First-principles data

formula	space group	case	method	remark	result
amorphous mixed oxide of indium, gallium and zinc in the atomic proportions 4:2:3	-	Zn atom (bonded to 4 O; 3.55 Å from the defect) at interstitial H (charge -1; as H on metal; nearest metals In at 1.9 Å, Ga at 2.0 Å, Ga at 2.1 Å, Ga at 2.8 Å and Zn at 3.4 Å)	HSE06 on r²SCAN geometries	such values missed their lab check; a learned potential made the glass; usually not the lowest form at this charge	⁶⁷Zn NMR quadrupolar coupling parameter C_Q -26.2 MHz
Mo(OH)Cl4(ads) → MoCl4(ads) + OH(ads) on Si-terminated t-MoSi2(112)	-	-	harmonic transition-state theory on r²SCAN+rVV10//rev-vdW-DF2	the same calculation in rev-vdW-DF2 missed its lab check on barriers; no saddle was found on the path; further bonds break past the saddle	log10 of the reverse rate constant in s⁻¹ at 300 °C, per site at unit coverages 8.9
platinum dialuminide (PtAl2)	Fm-3m, #225	(100) surface, fluorite-type structure, 17.7 Å slab, with a stepped cut in a cell of 4.17 × 8.34 Å, on one of the slab's two faces, for the outermost Al atom	DFT (r2SCAN)	-	Bader atomic charge (minimum of 2 unique values) 1.10 e; QTAIM charge (higher of the 2 different values it takes) 1.29 e; shorter of the 2 distinct Al–Pt nearest-neighbour distances 2.526 Å; longer of the 2 distinct Al–Pt nearest-neighbour distances 2.757 Å
the gas-phase ion-pair formation e⁻ + Ir(C5Me5)(cod) → Ir(cod)⁺ + C5Me5⁻ + e⁻	-	cod: 1,5-cyclooctadiene	B2GP-PLYP-D3(BJ)//ωB97X-D3(BJ)	not checked against measurements	0 K thermochemical threshold energy 9.93 eV
the aqueous cleavage of the Hf-O bond of Hf(OH)3-OHf(OH)3 (a cluster model of HfO2) by two HF	-	3 further explicit waters, etchant at 1 mol/L, its parts already together, a path on which the metal first binds the new group	ωB97M-V/C-PCM//B3LYP-D4	this method missed its lab check; includes the metal's uptake of water; the metal may hold too few waters; forms with a further bridge, which can be much lower, were left out	ΔG(separated reactants → Int3, 25 °C) with the bond unbroken and a new metal-bound group other than H₂O -197.4 kJ mol⁻¹; relative Gibbs energy of TS4 (Hf-O bond breaking, 25 °C, separated reactants set to zero) -185.1 kJ mol⁻¹; G(product complex) − G(separated reactants) at 25 °C -243.5 kJ mol⁻¹
Y + Xe system (two neutral atoms in free space)	-	lowest electronic state found, head-on collision, by centre-of-mass energy	scalar-relativistic ωB97M-V	not checked against measurements	closest-approach distance at 1000 eV 0.707 Å; closest-approach distance at 3000 eV 0.501 Å
one Ne atom on free-standing graphene with a ten-atom hole (two fused rings) whose 8 rim atoms each carry one H	-	-	RPBE-D3(0) on r²SCAN+rVV10 geometries	r2SCAN+rVV10 missed its lab check on the few such cases measured; partly strain, at r2SCAN+rVV10's lattice constant; only a gas that has settled in a well meets a barrier	permeation TS energy (gas-phase reference) -0.050 eV
gas-phase dissociation NiCpH → NiH + Cp	-	-	CCSD(T)//ωB97X-D3(BJ)	not checked against measurements	D_0 3.15 eV
reaction Ru(tmm)(CO)3* → Ru(CH2C(CH)CH2)(CO)3* + H* on Ru/Si-terminated CsCl-type RuSi(110) precovered with 2.4 tmm per nm²	-	1.7 nm² cell, tmm: trimethylenemethane	rev-vdW-DF2	-	TS C···H distance (bond cleavage) 1.75 Å; magnitude of the imaginary frequency at the transition state in the rigid-slab approximation 651 cm^-1; transition-state net Bader charge of the adsorbate -0.36 e; zero-point energy correction to the forward activation energy -0.16 eV
SiHF3 on Mo(111)	-	-	rev-vdW-DF2	some starts fell apart, so it may be short-lived	vibrational zero-point energy change accompanying adsorption 0.01 eV; net atoms-in-molecules (AIM) charge of the adsorbate -0.12 e; ΔWF on adsorption, 1.2 nm² per adsorbate -0.63 eV; ω_max of the adsorbate (harmonic) 2292 cm^-1
clean Si-Co-Si trilayer-terminated CoSi2(111)	-	C atom (in CH3; bonded to 3 H, and to Si of the surface) of reacted ZnMe2 (split into CH3Zn (on Co) and CH3 (on Si)), coverage 0.91 per nm²	r²SCAN+rVV10	other products may be lower	bonded C–H distance 1.09 Å; C–Si bond length to the surface 1.89 Å; height h above the top non-H atom of the adsorbate-free slab 1.9 Å
pristine C54-TiSi2(001)	-	reaction butanal → C4H7O* + H* (by C-H scission), 1.57 nm² cell	rev-vdW-DF2//r²SCAN+rVV10	r2SCAN+rVV10 missed its lab check on barriers; other bonds change too; the slab has a lower form	apparent barrier (transition state vs. separated reactants) -1.56 eV